Compound; Symmetry; Case; Theory; Remark; Result; measured
SnZn2Te2Se2; P2; 6 GPa; N12; without LO-TO splitting; highest zone-center phonon frequency 240 cm⁻¹; -
Cu2NiRh; Pmm2; -; BLYP; -; net magnetic moment 0.31 μB per atom; -
In4Mo; Im-3m; -; DFT (PBEsol); -; formation energy 0.03 eV per atom; -
RuSrSi3; I4mm; in the SrRuGe3 lattice; AM05; -; density of states within about 0.2 eV of the Fermi level 0.568 states/eV per atom; -
SbSO; I4/mmm; +2% [110] uniaxial strain; DFT (PBEsol); -; computed band gap 0.00 eV; -
PbSr2O4; I4/mmm; -; r2SCAN meta-GGA; -; hole mass (harmonic mean over directions) 0.915 m_e; -
Ca2Sr2Sb2S; I4/mmm; -; DFT (PBEsol); -; mean electron effective mass 0.24 electron masses; -
B5P2AsSb2; R3m; -; HSE06 hybrid DFT; -; computed smallest direct gap 1.938 eV; -
CuSr2; Pnnm; -; MACE-MPA-0 (machine-learned potential); -; formation energy 0.00 eV per atom; -
ZrSn2S5Se; P3m1; on the lattice of TiSn2S5Se; rVV10; -; lowest optical phonon at the zone centre (negative if imaginary) 25.64 cm⁻¹; -
W2N; P63/mmc; -; HSE06 hybrid DFT; -; formation energy -0.17 eV per atom; W2N (Fm-3m): formation enthalpy = -17 kcal/mol (298 K)
rock-salt SrO; Fm-3m; (001) in-plane biaxial strain of -1.6%; DD-r2SCANH; -; computed smallest direct gap 6.107 eV; unstrained SrO (NaCl structure, Fm-3m): smallest direct gap = 5.79 eV (2 K, at X)
AuNbB; P-62m; in the NbNiB lattice; DFT-LDA; -; computed band gap 0.00 eV; -
B27 TiSi; -; -; r2SCAN meta-GGA; without LO-TO splitting; highest zone-center phonon frequency 464 cm⁻¹; -
Cu2ThK2S4; C2/m; 4.5 GPa; r2SCAN meta-GGA; without LO-TO splitting; highest zone-center phonon frequency 332 cm⁻¹; -
ZnNbZr; I4mm; -; N12; doubtful; "density of states within about 0.2 eV of the Fermi level 0.977 states/eV per atom; mean Fermi velocity 2.884 10⁵ m/s"; -